r2SCAN meta-GGA gives monoclinic Nb$_{6}$C$_{2}$ON$_{3}$ in Cm a mean N–neighbor distance (5 nearest neighbors) of 2.153 Å and a mean O–neighbor distance (5 nearest neighbors) of 2.186 Å.